Calculations on Sr₁₄C₃₈P₇ (P-3) (wavelength: 633, thickness: 10) with r²SCAN yield a least plasma energy over polarisations of 0.41 eV, a ratio of the second-greatest to the greatest of the three principal plasma energies of 1, a width of the clear window above the lowest plasmon of 0.00 eV, a reflectance at 633 nm of 15 %, a plasmonic quality −ε1/ε2 at 633 nm of 0.00 and a lightness L* of 49.
Calculations on BaMgTa₂O₆ (Fm-3m) (wavelength: 633, thickness: 200) with PBEsol yield a least plasma energy over polarisations of 5.07 eV, a ratio of the second-greatest to the greatest of the three principal plasma energies of 1, a width of the clear window above the lowest plasmon of 2.18 eV, a reflectance at 633 nm of 85 %, a plasmonic quality −ε1/ε2 at 633 nm of 5.32 and a lightness L* of 78.
Calculations on CsSn₅ (P6/mmm) (wavelength: 633, thickness: 10) with PBEsol yield a least plasma energy over polarisations of 2.04 eV, a ratio of the second-greatest to the greatest of the three principal plasma energies of 1, a reflectance at 633 nm of 69 %, a plasmonic quality −ε1/ε2 at 633 nm of 1.15, a lightness L* of 86 and a redness a* of 2.
Calculations on LiHfSe2 (R-3m) with r²SCAN+rVV10 yield a least plasma energy over polarisations of 1.72 eV, a share of sunlight that a flat surface absorbs of 59 %, a plasmonic quality −ε1/ε2 at 633 nm of 0.00, a reflectance at 633 nm of 11 % and a share of daylight that a film 10 nm thick passes of 82 %.